When HfO(OH)2 (space group P2_1/c) is calculated with DFT (r2SCAN), the atomic volume is 8.8 Å³ per atom.

When a film of sodium bromide (100) (Fm-3m) on titanium cobalt antimonide (100) (F-43m) is calculated with r2SCAN+rVV10 with HSE06 band edges, the valence band discontinuity ΔE_v (positive if higher in NaBr) is -3.95 eV and the conduction band discontinuity ΔE_c (positive if higher in NaBr) is -0.0127 eV.

When the boron nitride (0001) (P6_3/mmc)/zirconium dichloride (0001) (R3m) interface is calculated with r2SCAN+rVV10, the work of interfacial separation is 0.311 J/m², the closest atomic contact across the interface is 3.33 Å and the interface dipole is -0.0326 eV.

We ran r2SCAN+rVV10 on Ti2C (space group R-3m) (partner: Ru(0001)) and found that its adhesion energy per unit area on Ru(0001) calculated with r2SCAN+rVV10 is 5.43 J/m², its wetting ratio W_ad/2γ with Ru(0001) (r²SCAN+rVV10) is 0.84 and its interface energy with Ru(0001) (r2SCAN+rVV10) is -0.02 J/m².

We ran r2SCAN+rVV10 with HSE06 band edges on I-42d CuInS2(110) on P-4m2 Si3Ge(112) [diamond structure (110)] and found that its valence band discontinuity ΔE_v (positive if higher in CuInS2) is -0.760 eV and its conduction band discontinuity ΔE_c (positive if higher in CuInS2) is -0.397 eV.

We ran DFT (r2SCAN) on Zn8TeSe2S5 (space group I-4) and found that its magnetic moment is 0.00 μ_B/atom.

When P42/mnm SnO2(100) on Pbam Ca2SnO4(101), fit 2 is calculated with r2SCAN+rVV10 with HSE06 band edges, the valence band discontinuity ΔE_v (positive if higher in SnO2) is -0.734 eV and the conduction band discontinuity ΔE_c (positive if higher in SnO2) is -2.36 eV.

When a cobalt disilicide/beryllium telluride (110) stack is calculated with r2SCAN with HSE06 band edges (remark: this method failed a lab check: a barrier's change between two contacts on one III–V crystal; this method failed a lab check: a barrier's change between two nitrides or other such compounds on Si or Ge), the n-type SBH is 1.74 eV and the p-type SBH is 0.665 eV.

When the (1 0 0) facet of rocksalt GdN is calculated with r2SCAN+rVV10, the surface energy γ is 1.23 J/m².

When Fm-3m LiCl(100) on P-421m BaTe3(001) is calculated with r2SCAN+rVV10, the work of interfacial separation is 0.182 J/m², the closest atomic contact across the interface is 3.13 Å and the interface dipole is 0.00623 eV.

When Fm-3m YH2(111) on P42/nmc ZrO2(101) is calculated with r2SCAN+rVV10 with HSE06 band edges (remark: this method failed a lab check: a barrier's change between two metals on one substrate), the n-type SBH is 0.950 eV and the p-type SBH is 4.74 eV.

We ran DFT (r2SCAN) on TiTa4VW4 (space group R-3m) and found that its shear modulus is 58 GPa and its elastic modulus (E) is 160 GPa.

We ran r2SCAN+rVV10 with HSE06 band edges on tantalum disulfide (0001) (P6_3/mmc) on barium selenide (100) (Fm-3m) (remark: this method failed a lab check: a barrier's change between two metals on one substrate) and found that its n-type SBH is 2.43 eV and its p-type SBH is 0.239 eV.

When Fm-3m Al(100) on I-4 ZnIn2Te4(100) is calculated with r2SCAN+rVV10 (remark: this method failed a lab check: work of separation), the work of interfacial separation is 0.469 J/m².

We ran r2SCAN+rVV10 on Fm-3m CaS(100) on Pm-3m PbTiO3(100) and found that its work of interfacial separation is 1.71 J/m², its closest atomic contact across the interface is 2.44 Å and its interface dipole is 0.314 eV.

We ran r2SCAN+rVV10 on Fm-3m SrF2(110) on Fddd Sc2Te3(001) and found that its work of interfacial separation is 0.628 J/m², its closest atomic contact across the interface is 1.95 Å and its interface dipole is -2.57 eV.

We ran r2SCAN+rVV10 on the trititanium aluminide (10-10) (P6_3/mmc)/calcium oxide (100) (Fm-3m) interface (remark: this method failed a lab check: work of separation) and found that its work of interfacial separation is 1.44 J/m².

We ran r2SCAN+rVV10 with HSE06 band edges on a film of magnesium silicon nitride (100) (Pna2_1) on AlGaN2 (010) (Pmc2_1) [wurtzite (10-10)] and found that its valence band discontinuity ΔE_v (positive if higher in MgSiN2) is -0.271 eV and its conduction band discontinuity ΔE_c (positive if higher in MgSiN2) is 0.928 eV.

We ran r2SCAN+rVV10 on the potassium hydride (100) (Fm-3m)/barium stannate (100) (Pm-3m) interface and found that its work of interfacial separation is 2.21 J/m², its closest atomic contact across the interface is 1.90 Å and its interface dipole is -2.67 eV.

We ran DFT (r2SCAN) on ZrNi3Be2 (space group Cmmm) (partner: Mg(0001)) and found that its r2SCAN work of adhesion to Mg(0001) is 2.38 J/m² and its W_ad/W_coh with Mg(0001) (r2SCAN) is 1.95.

We ran r2SCAN+rVV10 on R-3m Sr3V2O8(0001) on R-3c Ga2O3(01-12) and found that its work of interfacial separation is 1.21 J/m², its closest atomic contact across the interface is 1.95 Å and its interface dipole is -3.11 eV.

We ran r2SCAN+rVV10 with HSE06 band edges on P-6m2 WC(10-10) on F-43m GaSb(100) (remark: this method failed a lab check: a barrier's change between two metals on one substrate) and found that its n-type SBH is 0.584 eV and its p-type SBH is 0.0299 eV.

When β-Al0.25Ga1.75O3/β-AlIn0.5Ga0.5O3 on β-AlIn0.5Ga0.5O3(010) is calculated with a dielectric-dependent hybrid + spin-orbit coupling, the conduction band discontinuity ΔE_c (positive if higher in β-AlIn0.5Ga0.5O3) is -0.126 eV, the computed energy gap of β-Al0.25Ga1.75O3 is 5.13 eV and the computed energy gap of β-AlIn0.5Ga0.5O3 is 5.14 eV.

When the In0.5625Al0.25Ga0.1875As–GaSb0.9375As0.0625 heterointerface on a (110) InP substrate is calculated with HSE06 + spin-orbit coupling, the conduction band discontinuity ΔE_c (positive if higher in GaSb0.9375As0.0625) is 0.421 eV, the valence band discontinuity ΔE_v (positive if higher in In0.5625Al0.25Ga0.1875As) is -0.978 eV, the computed energy gap of In0.5625Al0.25Ga0.1875As is 0.985 eV and the computed energy gap of GaSb0.9375As0.0625 is 0.428 eV.

We ran r2SCAN+rVV10 on P-6m2 NbN(10-10) on Fm-3m CaTe(100) (remark: this method failed a lab check: work of separation) and found that its work of interfacial separation is 0.440 J/m².

When Ta4NiAs (space group I422) is calculated with DFT (r2SCAN), the magnetic moment is 0.00 μ_B/atom.

When titanium carbide (100) (Fm-3m) on Y2MoO6 (110) (C2/c) is calculated with r2SCAN+rVV10 with HSE06 band edges (remark: this method failed a lab check: a barrier's change between two metals on one substrate), the n-type SBH is 1.28 eV and the p-type SBH is 2.05 eV.

We ran r2SCAN+rVV10 with HSE06 band edges on a film of tin dioxide (100) (P4_2/mnm) on SrGa4O7 (001) (C2/c), fit 2 and found that its valence band discontinuity ΔE_v (positive if higher in SnO2) is -0.228 eV and its conduction band discontinuity ΔE_c (positive if higher in SnO2) is -1.75 eV.

We ran r2SCAN+rVV10 with HSE06 band edges on Im-3m Li(110) on R-3m B(10-11) (remark: this method failed a lab check: a barrier's change between two metals on one substrate) and found that its n-type SBH is 1.25 eV and its p-type SBH is 0.798 eV.

When the dicalcium silicide (001) (Pnma)/dicalcium germanide (001) (Pnma) interface is calculated with r2SCAN+rVV10, the work of interfacial separation is 1.67 J/m², the closest atomic contact across the interface is 2.97 Å and the interface dipole is -0.0433 eV.

When the PtRe/zirconia interface is calculated with r2SCAN with HSE06 band edges (remark: a learned potential made the glass; doubtful), the p-type SBH is 3.31 eV.

When a film of potassium chloride (100) (Fm-3m) on cuprous oxide (111) (Pn-3m), fit 2 is calculated with r2SCAN+rVV10 with HSE06 band edges, the valence band discontinuity ΔE_v (positive if higher in KCl) is -3.61 eV and the conduction band discontinuity ΔE_c (positive if higher in KCl) is 1.03 eV.